Computed values

PBEsol predicts that CdPbHg4Se2Te4 in C2 has a computed smallest direct gap of 0.942 eV.